With HSE06, we obtain for LiFeV(PO4)2F2 (P1) a computed Eg of 3.09 eV. With HSE06, we obtain for CuMnO2F2 (Cmmm) a computed Eg of 0.00 eV.